DFT results

| Crystal | Case | Method | Principal ¹⁷O hyperfine value (smallest in size) [MHz] | Principal ¹⁷O hyperfine value (middle in size) [MHz] | Principal ¹⁷O hyperfine value (largest in size) [MHz] | Core-polarization part of the isotropic ¹⁷O hyperfine coupling [MHz] |
|---|---|---|---|---|---|---|
| monoclinic HfO2 | Ni_Hf defect, charge -2, spin 1, about C1 symmetry, nucleus: O with 3 Hf at 2.08 to 2.20 Å and 1 Ni at 2.30 Å, 2.3 Å from the atom with the most spin | HSE06 hybrid DFT | -6.94 | -6.99 | -15.4 | 1.62 |